Crystal; Space group; Functional; Result
Y2PtGa3; Cm, no. 8; DFT-r2SCAN; "L* 77; a* value 2; b* (CIELAB color) 7; chroma (C*ab) 7"
GdGeSbO6; P312, no. 149; DFT-r2SCAN; "hull distance 0.0 meV per atom; energy of cohesion 5.39 eV/atom; ρ_calc 6.64 g cm⁻³; formation energy with SOC -2.330 eV/atom"